DFT results

* NiSi<sub>2</sub> (space group Fm-3m), randomly distributed substitutional Al on Si sites, 12.1 per 100 lattice sites, or 18% of the Si sites: PBEsol minimum Al–Al nearest-neighbor distance 2.66 Å, minimum interatomic distance r<sub>min</sub> for Al-Ni pairs 2.32 Å, minimum interatomic distance r<sub>min</sub> for Al-Si pairs 2.64 Å, minimum Ni–Ni nearest-neighbor distance 3.66 Å, minimum interatomic distance r<sub>min</sub> for Ni-Si pairs 2.26 Å, minimum Si–Si nearest-neighbor distance 2.63 Å